Computed values

According to HSE06, ZnAl2Te4 (space group I-42m) has a calculated E$_{g}$^dir of 2.28 eV, a mass density of 4.84 g cm⁻³ and a decomposition energy ΔE$_{d}$ (compound minus competing phases) of 8 meV atom⁻¹. Experimentally, ZnAl2Te4 (phase not stated) has a density of 4.95 g/cm³ (defect chalcopyrite structure uncertain).

At the r²SCAN+rVV10 level, orthorhombic O$_{3}$PdZn$_{2}$ (space group Immm, No. 71) shows a bulk modulus B$_{0}$ of 136 GPa.

According to strained cells' levels (r²SCAN, without spin-orbit coupling), CuAu₂TaTe₄ (copper gold tantalum telluride) (space group #144) has a conduction-band deformation potential of 0.8 eV.

At the r2SCAN level, hexagonal Nb$_{2}$Sn$_{3}$Zr$_{3}$ (space group P6$_{3}$/mcm, No. 193) shows a formation energy of -0.51 eV/atom.

At the r2SCAN level, K2Na2Ta3WO12 (space group R3m) shows a r2SCAN square-wire resistivity ρ (w = 8 nm, T = 300 K) of 70.1 micro-ohm cm.

At the HSE06, on the structure from r²SCAN+rVV10, of the electrons alone, at long wavelengths level, monoclinic In$_{3}$Li$_{3}$NiPt$_{3}$SnTi$_{4}$ (space group Cm, No. 8) shows a Δn (HSE06) of 0.050 and an index of refraction calculated with HSE06 of 4.430.

According to r²SCAN, with a whole hole, c-boron nitride (element: B, hole: whole) has a B K-edge E$_{0}$ (first inflection, FCH) of 194.2 eV, a B K-edge first-peak energy with a full core hole of 195.6 eV, a B K-edge XANES first-peak cross section (full core hole) of 8.340 Mb and a position of the most intense feature in the boron K-edge spectrum calculated with a full 1s hole of 195.6 eV.

At the r²SCAN+rVV10 level, the (120) surface plane of orthorhombic phosphorus trifluoride (PF$_{3}$) (space group Pnma, No. 62) shows an E$_{surf}$ of 0.09 J/m^2.

At the r2SCAN level, cubic Ir$_{2}$MgSc (space group Fm$\bar{3}$m, No. 225) shows a bulk modulus B$_{0}$ of 169 GPa.

According to r2SCAN, NaIn2S3 (space group P-3m1) has a minimum principal-axis plasma energy ħω_p,min of 1.42 eV, an intermediate principal plasma energy normalized to the largest of 1, a solar absorptivity of a planar surface of 62 %, a visible light transmission (VLT) at 10 nm film thickness of 73 %, a −Re(ε)/Im(ε) at a wavelength of 633 nm of 0.00 and a reflectivity at 633 nm of 15 %.

According to r2SCAN, the (100) surface of KAg2SbS4 (space group I-42m) has an E$_{surf}$ of 0.20 J/m^2.

According to r2SCAN, orthorhombic InO$_{4}$SiY (space group Pnma, No. 62) has a formation energy of -2.83 eV/atom.

At the Boltzmann equation in r²SCAN+U level, CuBe4CoO6 (space group R3m) shows a relative contribution of phonon coherences to the lattice thermal conductivity at room temperature (BTE, r2SCAN+U) of 0.13 %, a ratio of κ$_{ph}$ along the most conductive direction to that along the least conductive (300 K, Boltzmann equation, r²SCAN+U) of 4.87, a lowest directional κ$_{L}$ at room temperature (r2SCAN+U, phonon BTE) of 32.33 W m⁻¹ K⁻¹, a mean relative phonon linewidth at room temperature (BTE, r2SCAN+U) of 0.30 % and an average κ$_{lat}$ (r2SCAN+U, 300 K) of 115.7 W m⁻¹ K⁻¹.

At the r²SCAN+rVV10 level, the (116) surface plane of tetragonal zinc germanium nitride (ZnGeN$_{2}$) (space group I$\bar{4}$2d, No. 122) (remark: may be polar) shows an E$_{surf}$ of 2.61 J/m^2.

According to r2SCAN, rhombohedral AgAl$_{5}$H$_{2}$O$_{10}$Pd$_{2}$ (space group R$\bar{3}$m, No. 166) has a bulk modulus B$_{0}$ of 200 GPa.

At the r²SCAN with spin-orbit coupling, by independent particles and with the shift to HSE06's gap, at long wavelengths level, orthorhombic Bi$_{2}$Ca$_{2}$O$_{7}$ (space group Imma, No. 74) (gap: HSE06, wavelength: 430, thickness: 400) shows a long-wavelength refractive index (IPA + SOC) of 2.14 and a static birefringence Δn (IPA, with SOC) of 0.016.

At the r2SCAN level, cubic BaCeKO$_{6}$Sb (space group F$\bar{4}$3m, No. 216) shows a formation energy of -2.67 eV/atom.

At the r²SCAN+D4 level, monoclinic gold monoselenide (AuSe) (space group C2/m, No. 12) shows a mass density of 9.55 g cm⁻³ and a decomposition energy ΔE$_{d}$ (compound minus competing phases) of -70 meV atom⁻¹.

At the Boltzmann equation in PET-MAD, on a structure that the potential relaxed and DFT didn't level, triclinic Ir$_{3}$RhS$_{6}$ (space group P$\bar{1}$, No. 2) (temperature: 300) shows a mean phonon thermal conductivity κ$_{ph}$ at room temperature from the Peierls-Boltzmann equation with a learned interatomic potential of 23.55 W m⁻¹ K⁻¹, a MLIP-BTE lattice thermal conductivity κ$_{L}$ in the best-conducting direction at room temperature of 28.01 W m⁻¹ K⁻¹, a lowest directional lattice thermal conductivity at room temperature from the Boltzmann transport equation with a machine-learning interatomic potential of 19.75 W m⁻¹ K⁻¹, a ratio of κ$_{L}$ along the most conductive direction to that along the least conductive at room temperature (Boltzmann transport, ML interatomic potential) of 1.42, an average isotopically pure lattice thermal conductivity at room temperature (BTE, machine-learning potential) of 23.81 W m⁻¹ K⁻¹ and an average phonon linewidth-to-frequency ratio at room temperature from the Boltzmann transport equation with a machine-learned interatomic potential of 0.36 %.

At the r2SCAN level, tetragonal GeMoTc$_{2}$(101) (space group P4$_{2}$/mmc, No. 131) shows an E$_{surf}$ of 1.96 J/m^2.

According to HSE06+D3, BeB2CN4 (space group Pmmn) has an isotropic average of κ$_{l}$ at room temperature in the absence of isotopic disorder (HSE06 Boltzmann transport calculation) of 75.94 W m⁻¹ K⁻¹.

At the r2SCAN level, the (310) surface of NiMn3N4 (space group Pm-3m) shows an E$_{surf}$ of 1.37 J/m^2.

According to PBEsol, cubic Al$_{12}$Cu$_{12}$Sc$_{5}$ (space group I$\bar{4}$3m, No. 217) has a magnetic moment of 0.00 μ_B/atom.

At the HSE06 level, monoclinic Al$_{2}$As$_{5}$CuGeSi (space group C2, No. 5) shows a volume of 21.9 Å^3/atom.